Within MACE-MPA-0 (machine-learned potential), RuPd4IrSi3 in Amm2, #38 is found to have an atomic volume of 14.2 Å³/atom.